When Ti₃MoSi₄C₈ (space group R3m) (at 1.5 gigapascals) is calculated with MS1, the electronic DOS in a window of about ±0.4 eV centered on the Fermi energy is 0.215 states/eV per atom.